DFT results

[DFT-r2SCAN] cubic Co4Al5Si3 (P-43m): density of states within about 0.4 eV of the Fermi level = 0.617 states/eV per atom, shear modulus (Hill average) = 58.88 GPa, Young's modulus (Hill average) = 156.3 GPa, highest zone-centre vibration of the computed cell = 364.9 cm⁻¹, energy of mixing from CoSi2 and CoAl2 in the Fm-3m structure = -23.29 meV/atom, Poisson's ratio (Hill average) = 0.327
[optB88-vdW] rhombohedral arsenic monoselenide (AsSe) (R-3m): density of states within about 0.4 eV of the Fermi level = 0.643 states/eV per atom, highest zone-centre vibration of the computed cell = 166.1 cm⁻¹
[MS-PBEl] orthorhombic BaAu2GaGe (F222): density of states within about 0.4 eV of the Fermi level = 0.456 states/eV per atom
[DFT-HSE06] monoclinic BaSr3Zn4In4 (Pm): density of states within about 0.4 eV of the Fermi level = 0.448 states/eV per atom
[optB88-vdW] orthorhombic TaVIr2O8 (Immm), ε_biax = -0.5% in the (001) plane: density of states within about 0.4 eV of the Fermi level = 0.388 states/eV per atom, spin polarisation near the Fermi level = 28.86 %, largest spin moment on one atom = 1.040 μB
[SCAN] trigonal Al5InAs6 (P-31m), under uniaxial strain of -1% in the [1-100] direction: density of states within about 0.4 eV of the Fermi level = 0.285 states/eV per atom
[r²SCAN+rVV10] triclinic HfZrTiTe5S (P1): density of states within about 0.4 eV of the Fermi level = 0.344 states/eV per atom
[r²SCAN+SOC] monoclinic ScHfAg (P2_1/m): density of states within about 0.4 eV of the Fermi level = 0.816 states/eV per atom
[HSE12s] tetragonal WRu3AlGa (I4/mmm): density of states within about 0.4 eV of the Fermi level = 0.346 states/eV per atom, highest zone-centre vibration of the computed cell = 344.0 cm⁻¹
[DFT-r2SCAN] monoclinic In3N2As (Cm): density of states within about 0.4 eV of the Fermi level = 0.068 states/eV per atom
[DFT (LDA)] orthorhombic Ti3MoW2Ge2Si (Amm2): density of states within about 0.4 eV of the Fermi level = 0.751 states/eV per atom, energy of mixing from Ti3Mo3Ge2Si and Ti3W3Ge2Si in the P-62m structure = -1.263 meV/atom
[r²SCAN+D3(BJ)] monoclinic Nb3WS8 (C2/m): density of states within about 0.4 eV of the Fermi level = 0.499 states/eV per atom, highest zone-centre vibration of the computed cell = 407.0 cm⁻¹
[r²SCAN+D3(BJ)] trigonal TiMo3S2Se6 (P3m1), ε_biax = -4.5% in the (0001) plane: density of states within about 0.4 eV of the Fermi level = 0.191 states/eV per atom, energy relative to the unstrained cell = 61.91 meV/atom, mean in-plane stress, positive in tension = -11.37 GPa
[DFT (LDA)] tetragonal Pd2AlGa (P4/mmm): density of states within about 0.4 eV of the Fermi level = 0.326 states/eV per atom
[BLYP] tetragonal W8Al3B (P422): density of states within about 0.4 eV of the Fermi level = 0.660 states/eV per atom
[DFT-r2SCAN] tetragonal Mg2CoPtSb2 (P-4m2): density of states within about 0.4 eV of the Fermi level = 0.601 states/eV per atom, highest zone-centre vibration of the computed cell = 294.7 cm⁻¹